Simulation summary

## (001)-oriented fluorinated monoclinic HfO$_{2}$ with 7.6 bridging F per nm², recoil ejection of O from the surface, kick 25° from the outward normal at a random open azimuth to the O atom, which has 2 O-Hf bonds to the surface and lies 0.21 Å below the highest atom, 1.06 nm² cell at 0 K
HSE06 on r2SCAN geometries results
remark: not checked against measurements
energy required to fully detach neutral O without re-optimisation of any atomic positions: 9.47 eV

## initially bare β-Si3N4(10-10), then modified (2 N replaced by 3 O: 3.0 per nm²), recoil ejection of Si from the surface, kick along the outward normal to the Si atom, which has 1 Si-N and 3 Si-O bonds to the surface and lies 1.04 Å below the highest atom, 1.32 nm² cell at 0 K
r2SCAN+rVV10 on r2SCAN geometries results
remark: not checked against measurements
energy required to fully detach neutral Si without re-optimisation of any atomic positions: 18.53 eV

## monolayer of MoS$_{2}$ with S replaced by Cl at 1.4 per nm², recoil ejection of MoCl from the surface, kick along the outward normal to the group MoCl as a whole with ligands that it shared with its neighbours, which has 5 Mo-S and 2 Cl-Mo bonds to the surface and whose Mo lies 1.77 Å below the highest atom, 1.40 nm² cell at 0 K
r2SCAN+rVV10 on r2SCAN geometries results
remark: not checked against measurements
neutral MoCl removal energy at frozen geometry: 11.25 eV

## rearranged form of amorphous Al2O3 with OH, then modified (added HCl: 7.2 per nm²), recoil ejection of HCl from the surface, kick along the outward normal to the group HCl as a whole, which has no covalent bonds to the surface and whose Cl is outermost, 1.11 nm² cell at 0 K
r2SCAN+rVV10 on r2SCAN geometries results
remark: not checked against measurements; a learned potential made the glass
neutral HCl removal energy at frozen geometry: 0.47 eV

## initially bare TiN(111), ending in Ti, then modified (N replaced by 3 Cl: 1.1 per nm²), recoil ejection of Cl from the surface, kick along the outward normal to the Cl atom, which has 3 Cl-Ti bonds to the surface and is outermost, 0.93 nm² cell at 0 K
r2SCAN meta-GGA results
remark: not checked against measurements
energy required to fully detach neutral Cl without re-optimisation of any atomic positions: 5.03 eV

## Si(100)-(2×1), with one H on each dimer atom, then modified (H replaced by Br: 0.8 per nm²), recoil ejection of SiBr from the surface, kick along the outward normal to the group SiBr as a whole, which has 3 Si-Si bonds to the surface and whose Si lies 2.08 Å below the highest atom, 1.18 nm² cell at 0 K
HSE06 on r2SCAN geometries results
remark: the same calculation in r2SCAN missed its lab check on differences between elements' cohesive energies
neutral SiBr removal energy at frozen geometry: 6.48 eV

## initially clean Cu(111) with 4.6 O atoms added per nm², recoil ejection of Cu from the surface, kick along the outward normal to the Cu atom, which has 9 Cu-Cu and 1 Cu-O bonds to the surface and lies 1.10 Å below the highest atom, 0.66 nm² cell at 0 K
PBEsol on r2SCAN geometries results
remark: the same calculation in r2SCAN missed its lab check on differences between elements' cohesive energies
energy required to fully detach neutral Cu without re-optimisation of any atomic positions: 5.41 eV

## bare RuO2(110), recoil ejection of O from the surface, kick along the outward normal to the O atom, which has 2 O-Ru bonds to the surface and is outermost, 1.18 nm² cell at 0 K
r2SCAN meta-GGA results
remark: not checked against measurements; r2SCAN probably overstates the slab's magnetism
energy required to fully detach neutral O without re-optimisation of any atomic positions: 5.61 eV

## clean Au(100), recoil ejection of Au from the surface, kick along the outward normal to the Au atom, which has 8 Au-Au bonds to the surface and is outermost, 1.35 nm² cell at 0 K
PBEsol on r2SCAN geometries results
remark: the same calculation in r2SCAN missed its lab check on differences between elements' cohesive energies
energy required to fully detach neutral Au without re-optimisation of any atomic positions: 4.40 eV

## diamond(100)-(2×1), with one H on each dimer atom, recoil ejection of H from the surface, kick along the outward normal to the H atom, which has 1 H-C bond to the surface and is outermost, 1.01 nm² cell at 0 K
r2SCAN+rVV10 on r2SCAN geometries results
remark: the same calculation in r2SCAN missed its lab check on differences between elements' cohesive energies
energy required to fully detach neutral H without re-optimisation of any atomic positions: 4.65 eV

## initially bare Al(100), then modified (added F: 9.4 per nm²), recoil ejection of AlF from the surface, kick along the outward normal to the group AlF as a whole, which has 4 Al-F bonds to the surface and whose Al lies 2.09 Å below the highest atom, 1.27 nm² cell at 0 K
r2SCAN+rVV10 on r2SCAN geometries results
remark: the same calculation in r2SCAN missed its lab check on differences between elements' cohesive energies
neutral AlF removal energy at frozen geometry: 7.57 eV

## fluorinated bixbyite In2O3(111), with 3.4 bridging F per nm², recoil ejection of O from the surface, kick 50° from the outward normal at a random open azimuth to the O atom, which has 3 O-In bonds to the surface and lies 0.63 Å below the highest atom, 1.78 nm² cell at 0 K
r2SCAN meta-GGA results
remark: not checked against measurements
energy required to fully detach neutral O without re-optimisation of any atomic positions: 6.26 eV

## GaN(0001) at an F coverage of 3/4 relative to the outermost Ga atoms, recoil ejection of F from the surface, kick along the outward normal to the F atom, which has 1 F-Ga bond to the surface and is outermost, 1.05 nm² cell at 0 K
RPBE on r2SCAN geometries results
remark: not checked against measurements
energy required to fully detach neutral F without re-optimisation of any atomic positions: 5.25 eV

## bare p(2×2) buckled-dimer (100) surface of germanium modified by adding 4.7 HCl per square nanometer, recoil ejection of Cl from the surface, kick along the outward normal to the Cl atom, which has 1 Cl-Ge bond to the surface and is outermost, 1.28 nm² cell at 0 K
r2SCAN+rVV10 on r2SCAN geometries results
remark: the same calculation in r2SCAN missed its lab check on differences between elements' cohesive energies
energy required to fully detach neutral Cl without re-optimisation of any atomic positions: 3.80 eV

## α-quartz SiO$_{2}$(0001) with 9.7 geminal silanols per nm² after addition of 1.4 HF per nm², recoil ejection of H2O from the surface, kick along the outward normal to the group H2O as a whole, which has no covalent bonds to the surface and whose H is outermost, 1.44 nm² cell at 0 K
HSE06 on r2SCAN geometries results
remark: not checked against measurements
neutral H$_{2}$O removal energy at frozen geometry: 0.65 eV

## Si0.5Ge0.5(100)-(2×1), with one H on each dimer atom, then modified (added O: 6.5 per nm²), recoil ejection of SiHO2 from the surface, kick along the outward normal to the group SiHO2 as a whole with ligands that it shared with its neighbours, which has 1 Si-O, 1 O-Ge and 1 O-Si bonds to the surface and whose Si lies 1.21 Å below the highest atom, 1.22 nm² cell at 0 K
r2SCAN meta-GGA results
remark: not checked against measurements
neutral SiHO$_{2}$ removal energy at frozen geometry: 12.19 eV